1. hexagonal NbCrBa$_2$O$_6$ (P6$_3$/mmc, No. 194): r²SCAN+U Ba RMS displacement per axis at 0 K 0.035 Å, Cr RMS displacement per axis at 0 K 0.036 Å, Nb RMS displacement per axis at 0 K 0.030 Å, O RMS displacement per axis at 0 K 0.057 Å
2. orthorhombic B$_2$SO$_6$ (Ibam, No. 72): DFT (r2SCAN) B RMS displacement per axis at 0 K 0.055 Å, S RMS displacement per axis at 0 K 0.039 Å, O RMS displacement per axis at 0 K 0.055 Å
3. monoclinic cobalt(II) tetrachloroaluminate (CoAl$_2$Cl$_8$) (C2/c, No. 15): r²SCAN+U+rVV10 Co RMS displacement per axis at 0 K 0.053 Å, Al RMS displacement per axis at 0 K 0.058 Å, Cl RMS displacement per axis at 0 K 0.064 Å
4. orthorhombic Cu$_4$Sc$_3$Si$_4$ (Immm, No. 71): DFT (r2SCAN) Sc RMS displacement per axis at 0 K 0.044 Å, Cu RMS displacement per axis at 0 K 0.043 Å, Si RMS displacement per axis at 0 K 0.047 Å
5. orthorhombic Al$_2$BiSbO$_8$ (Cmmm, No. 65): DFT (r2SCAN) Bi RMS displacement per axis at 0 K 0.026 Å, Al RMS displacement per axis at 0 K 0.043 Å, Sb RMS displacement per axis at 0 K 0.028 Å, O RMS displacement per axis at 0 K 0.052 Å
6. BaRu4Sb12 (Im-3): DFT (r2SCAN) Ba RMS displacement per axis at 0 K 0.040 Å, Ru RMS displacement per axis at 0 K 0.033 Å, Sb RMS displacement per axis at 0 K 0.035 Å
7. monoclinic gadolinium pyrosilicate (Gd$_2$Si$_2$O$_7$) (C2/m, No. 12): DFT (r2SCAN) Gd RMS displacement per axis at 0 K 0.032 Å, Si RMS displacement per axis at 0 K 0.040 Å, O RMS displacement per axis at 0 K 0.059 Å
8. NdGa2Al2 (I4/mmm): DFT (r2SCAN) Nd RMS displacement per axis at 0 K 0.037 Å, Ga RMS displacement per axis at 0 K 0.044 Å, Al RMS displacement per axis at 0 K 0.056 Å
9. Ti$_2$GeC MAX phase (P6$_3$/mmc, No. 194): DFT (r2SCAN) Ti RMS displacement per axis at 0 K 0.037 Å, Ge RMS displacement per axis at 0 K 0.044 Å, C RMS displacement per axis at 0 K 0.051 Å
10. hexagonal Sr$_5$Sb$_3$ (P6$_3$/mcm, No. 193): r²SCAN+rVV10 Sr RMS displacement per axis at 0 K 0.049 Å, Sb RMS displacement per axis at 0 K 0.041 Å
11. orthorhombic Mn$_2$RbCl$_5$ (Cmcm, No. 63): r²SCAN+U+rVV10 Rb RMS displacement per axis at 0 K 0.055 Å, Mn RMS displacement per axis at 0 K 0.053 Å, Cl RMS displacement per axis at 0 K 0.062 Å
12. monoclinic Al$_2$SrGeO$_6$ (C2/c, No. 15): DFT (r2SCAN) Sr RMS displacement per axis at 0 K 0.044 Å, Al RMS displacement per axis at 0 K 0.044 Å, Ge RMS displacement per axis at 0 K 0.038 Å, O RMS displacement per axis at 0 K 0.060 Å
13. monoclinic UBa$_2$K$_3$S$_6$ (C2/m, No. 12): r²SCAN+rVV10 K RMS displacement per axis at 0 K 0.066 Å, Ba RMS displacement per axis at 0 K 0.040 Å, U RMS displacement per axis at 0 K 0.031 Å, S RMS displacement per axis at 0 K 0.056 Å
14. SrSiO3 (P-1): DFT (r2SCAN) Sr RMS displacement per axis at 0 K 0.041 Å, Si RMS displacement per axis at 0 K 0.043 Å, O RMS displacement per axis at 0 K 0.058 Å
15. monoclinic ZnAgF$_4$ (P2$_1$/c, No. 14): DFT (r2SCAN) Ag RMS displacement per axis at 0 K 0.040 Å, Zn RMS displacement per axis at 0 K 0.043 Å, F RMS displacement per axis at 0 K 0.068 Å
16. orthorhombic KHgC$_2$N$_2$I (Cmcm, No. 63): r²SCAN+rVV10 K RMS displacement per axis at 0 K 0.073 Å, Hg RMS displacement per axis at 0 K 0.048 Å, C RMS displacement per axis at 0 K 0.075 Å, N RMS displacement per axis at 0 K 0.088 Å, I RMS displacement per axis at 0 K 0.051 Å
17. orthorhombic CaV$_2$O$_9$P$_2$ (Pnma, No. 62): r²SCAN+U Ca RMS displacement per axis at 0 K 0.052 Å, V RMS displacement per axis at 0 K 0.038 Å, P RMS displacement per axis at 0 K 0.040 Å, O RMS displacement per axis at 0 K 0.059 Å
18. MgMo2O2(PO4)2 (P-1): r²SCAN+U Mg RMS displacement per axis at 0 K 0.051 Å, Mo RMS displacement per axis at 0 K 0.032 Å, P RMS displacement per axis at 0 K 0.038 Å, O RMS displacement per axis at 0 K 0.057 Å
19. orthorhombic CdTbCsSe$_3$ (Cmcm, No. 63): r²SCAN+rVV10 Cs RMS displacement per axis at 0 K 0.050 Å, Tb RMS displacement per axis at 0 K 0.037 Å, Cd RMS displacement per axis at 0 K 0.044 Å, Se RMS displacement per axis at 0 K 0.044 Å
20. orthorhombic CrAlSe$_3$ (Pnma, No. 62): DFT (r2SCAN) Al RMS displacement per axis at 0 K 0.052 Å, Cr RMS displacement per axis at 0 K 0.043 Å, Se RMS displacement per axis at 0 K 0.043 Å
21. monoclinic AgYSr$_2$Se$_4$ (P2/m, No. 10): r²SCAN+rVV10 Ag RMS displacement per axis at 0 K 0.071 Å, Sr RMS displacement per axis at 0 K 0.044 Å, Y RMS displacement per axis at 0 K 0.042 Å, Se RMS displacement per axis at 0 K 0.044 Å
22. orthorhombic PtPdS$_2$ (Pmmm, No. 47): DFT (r2SCAN) Pd RMS displacement per axis at 0 K 0.036 Å, Pt RMS displacement per axis at 0 K 0.031 Å, S RMS displacement per axis at 0 K 0.043 Å
23. orthorhombic SnTi$_3$: DFT (r2SCAN) Ti RMS displacement per axis at 0 K 0.045 Å, Sn RMS displacement per axis at 0 K 0.034 Å
24. trigonal Pt$_2$Ba$_5$O$_9$ (P321, No. 150): DFT (r2SCAN) Ba RMS displacement per axis at 0 K 0.038 Å, Pt RMS displacement per axis at 0 K 0.027 Å, O RMS displacement per axis at 0 K 0.059 Å